Formula  Symmetry  System  Theory  Remark  Result
CMo4N4Ta  P3m1, No. 156  neutral Mo monovacancy (site 4 of 4), 40-atom cell  DFT (r2SCAN)  -  D(E) averaged from about 0.4 eV below to about 0.4 eV above EF 0.415 states/eV per atom
AuRbS2Zn  Cmme, No. 67  neutral Rb monovacancy, 30-atom cell, from the pure elements  DFT (LDA)  doubtful: it includes the strain energy of another functional's geometry  energy of formation 3.53 eV
Mo2S6Sr  C2/m, No. 12  -  PBEsol+DMFT  -  calculated band gap 0.41 eV
BN2Sc  C2/m, No. 12  -  DFT-PBEsol  -  formation enthalpy -1.23 eV atom⁻¹